DFT (r2SCAN) run on Sr2AlSbO6 [Fm-3m] finished: mean surface energy of the equilibrium shape = 1.45 J/m², flatness of the equilibrium shape = 1, elongation of the equilibrium shape = 1, sphericity of the equilibrium shape = 0.96, formation energy of a 5 nm particle = -2.653 eV per atom
r²SCANh run on Ag32OsO2(N2SO2)7N2 [#1] finished: theoretical band gap with spin-orbit coupling = 1.41 eV, density = 6.59 g/cm³, energy above competing phases = 439 meV/atom
r²SCANh run on Zn16TlGe8Si8As31 [#1] finished: formation energy = -0.2 eV/atom
r²SCAN+U run on manganese titanium oxide MnTiO4 [#83] finished: formation energy = -2.5 eV/atom
DFT (r2SCAN) run on Li4CaMo3O12 [P2/c] finished: formation energy = -2.4 eV/atom
r²SCAN+rVV10 run on scandium tungsten oxide Sc2W5O2 [#139] finished: theoretical band gap = 0.0 eV
DFT (r2SCAN) run on Hf5AuB8Bi [#156] finished: density = 12.29 g/cm³, energy above competing phases = 62 meV/atom, cohesive energy = 6.68 eV/atom, states at Fermi level = 0.18 per eV per atom
DFT (r2SCAN) run on calcium cobalt palladium nitride Ca3Co2PdN2 [#115] finished: largest atomic moment = 1.38 μB, magnetisation = 0.00 T, size of the spin polarisation at Fermi level = 0.00 %, lead of parallel spins over the best other order = -242 meV per magnetic atom
DFT (r2SCAN) run on lithium silver gold fluoride Li8Ag31AuF40 [#1] finished: shear modulus = 16 GPa, Young's modulus = 45 GPa
the study of doping limits (r²SCAN+rVV10, against HSE06's band edges) run on GeSi7 [#199] finished: n-type doping limit below the conduction-band bottom = -1.14 eV, p-type doping limit above the valence-band top = -1.39 eV
r²SCAN+rVV10 run on Ge2W8Se13S16 [#2], Vac_W^{0} finished: change of the net moment by a vacancy = 0.00 μB
hybrid DFT (HSE06) run on TlLaMgTeO6 [#129] finished: theoretical least direct gap = 4.44 eV, theoretical band gap with spin-orbit coupling = 2.98 eV
r²SCAN+D4 run on La6C2As5H6 (0001) [#166] finished: surface energy = 0.1 J/m2
DFT (r2SCAN) run on calcium thioaluminate [#70] finished: formation energy = -1.6 eV/atom
DFT (r2SCAN) run on intermetallic WNi5Cu3 (001) [#59] (remark: on (001), O next to Cu, H to Cu and Ni) finished: barrier to splitting gaseous H2O in r2SCAN = 0.21 eV, barrier to splitting adsorbed H2O in r2SCAN = 0.78 eV, transition-state energy for splitting H2O in r2SCAN = 0.21 eV, energy of H2O's fragments side by side in r2SCAN = -0.68 eV
r²SCAN+rVV10 run on CsMo30Sb12P24 [#6] finished: elongation of the equilibrium shape = 1.02, flatness of the equilibrium shape = 9.72, share of the equilibrium shape on its main form of face = 84 %, mean surface energy of the equilibrium shape = 0.40 J/m², sphericity of the equilibrium shape = 0.44
hybrid DFT (HSE06) run on lanthanum tungsten oxide La2W2O9 [#14] finished: theoretical band gap = 4.8 eV
hybrid DFT (HSE06) run on tellurium trioxide [#11] finished: magnetic moment = 0.0 μB/atom
DFT (r2SCAN) run on Sc6Al2N [Fm-3m], (111) surface (remark: on (111), with the saddle 0.15 eV below the gas) finished: barrier to splitting gaseous H2 in r2SCAN = 0 eV
hybrid DFT (HSE06) run on gallium aluminum oxide Ga2Al4O9 [#12] finished: theoretical least direct gap = 5.63 eV
r²SCAN+U run on double perovskite Ba2NiMoO6 [#225] finished: magnetic moment = 0.0 μB/atom
DFT (r2SCAN) run on L10 PdAu finished: bulk modulus = 171 GPa
DFT (PBEsol) run on rhodium indium germanide Rh2InGe2 [#164] finished: density = 9.08 g/cm³, energy above competing phases = 123 meV/atom, states at Fermi level = 0.24 per eV per atom
the study of doping limits (r²SCAN+rVV10, against HSE06's band edges) run on indium gallium aluminum arsenide In2Ga3AlAs6 [#4] finished: n-type doping limit below the conduction-band bottom = -0.38 eV, p-type doping limit above the valence-band top = -0.79 eV